DFT results

BaBiCeO6Sr (P-1) | r²SCAN | magnetic moment per atom 0.0 μB/atom
hafnium tritelluride (P2_1/m) | r2SCAN+rVV10 | enthalpy of formation -0.7 eV/atom
Pd2SbTe (P-6m2) | r²SCAN | magnetic moment per atom 0.0 μB/atom
AsCuLi2 (P6_3/mmc) | r²SCAN | volume 15 Å³/atom
F4PdSr (I4/mcm) | r2SCAN+rVV10 | enthalpy of formation -2.9 eV/atom
CdCsErTe3 (Cmcm) | r2SCAN+rVV10 (remark: 4f moments left out) | magnetic moment per atom 0.0 μB/atom
CaO6SnTi2 (Pmc2_1) | HSE | enthalpy of formation -2.8 eV/atom
CuMgSn(110) slab (F-43m) | r²SCAN (remark: on (110), N next to Cu and Mg, H to Mg and Sn) | activation barrier E_a for dissociative adsorption of NH3(g) calculated with the r2SCAN functional 0.36 eV | r²SCAN barrier height ΔE‡ for dissociating adsorbed NH3 1.38 eV | r²SCAN transition state energy for dissociative chemisorption of NH3 0.359 eV
FeCo3Al2 (P-3m1), (10-12) surface | r²SCAN | electron work function 4.8 eV
Mg2TiRh3 (Cmmm) | r²SCAN | enthalpy of formation -0.8 eV/atom
SbTa3 (Pm-3n) | r2SCAN+rVV10 | G-modulus 96 GPa | modulus of elasticity in tension 249 GPa
rock-salt manganese mononitride(100) slab | RPBE | H adsorption energy (RPBE) 0.07 eV
AgErO8W2 (C2/m) | HSE (remark: 4f levels left out) | calculated lowest direct bandgap 4.51 eV
CaPd6As4 (P-6m2), neutral Ca vacancy | r²SCAN | vacancy-induced Δμ_tot 0.00 Bohr magnetons
PbS2Ti(0001) slab (R-3m) | the study of adsorption in HSE06+D4 (starting from r2SCAN's structures) | E_ads of OH (HSE06+D4) 0.27 eV | energy of adsorption of chlorine from D4-corrected HSE06 -1.04 eV | HSE06+D4 adsorption energy difference ΔE_Cl* − ΔE_OH* -1.30 eV
ZnWO4 (P2/c) | GGA-PBEsol | G-modulus 54 GPa | modulus of elasticity in tension 146 GPa
CuNiO2 (C2/m) | r2SCAN+U | volume 10 Å³/atom
TbVO4 (I41/a) | HSE (remark: 4f levels left out) | calculated lowest direct bandgap 4.41 eV
Ca2Ga2O2Se3 (Pbcn) | HSE | calculated VBM–CBM gap 2.9 eV
Tb5Pd2Bi (I4/mcm) | r²SCAN (remark: 4f moments left out) | magnetic moment per atom 0.0 μB/atom
La4Ni3Ru(001) slab (Pmm2) | RPA, on RPBE's structures | E_ads^RPA(CO) -1.45 eV
Ag2MgSiTe4 (I-42m) | r²SCAN | G-modulus 14 GPa | modulus of elasticity in tension 39 GPa
LaMgAl4 (P6/mmm), (11-24) surface | r²SCAN | electron work function 3.8 eV
SrCaS2 (P4/mmm) | r²SCAN | bulk modulus K 56 GPa
CaCd2Sb2 (P-3m1), interstitial Zn | r2SCAN+rVV10, against HSE06's band edges | donor transition level below the conduction band minimum 0.56 eV | trap depth of the deepest defect level, relative to the nearest band edge 0.24 eV
CuF4Pb (I4/mcm) | GGA-PBEsol | volume 15 Å³/atom
strontium dialuminate (C2/c) | an optimally tuned hybrid with spin-orbit coupling | calculated VBM–CBM gap 7.5 eV [measured: SrAl4O7 (C2/c): optical gap 5.11 eV (powder, doped with 15% Dy3+, combustion synthesis, UV absorption)]
Cs6I4Se(13-41) slab (R-3c) | r2SCAN+rVV10 | surface formation energy 0.2 J m⁻²
LiFe47Ge16 (I4/mmm) | r²SCAN | magnetic moment per atom 1.9 μB/atom
Sc2Mg2N (P-3m1) | r²SCAN | volume 19 Å³/atom
Ni(OH)F (R3m) | r2SCAN+U+rVV10 | theoretical density 4.08 g/cm^3 | energy above the convex hull of competing phases 17 meV atom⁻¹
Gd2Co2Hg (Cmmm) | r²SCAN | theoretical density 10.03 g/cm^3 | energy above the convex hull of competing phases 14 meV atom⁻¹ | E_coh 3.85 eV/atom | DOS at the Fermi level 0.69 per eV per atom